Formula, Space group, System, Theory, Remark, Result
Ni3Cu3Al2, R3m, "neutral Al vacancy (8-fold site), 32-atom cell, from the pure elements", hybrid DFT (HSE06), doubtful: it includes the strain energy of another functional's geometry, ΔE_f 2.46 eV
AgSn2Bi intermetallic, "Cmcm, orthorhombic", "(0 0 1) surface plane, film thickness 8.5 Å", DFT (PBEsol), doubtful, work function φ 4.29 eV
yttrium iridium silicide Y2IrSi2, "P4/mbm, tetragonal", -, SCAN+rVV10, doubtful: it includes the strain energy of another functional's geometry, ΔE_f -1.04 eV per atom
HfZr2CoNi2Al3, Amm2, -, DFT (PBEsol), -, bulk modulus K 152 GPa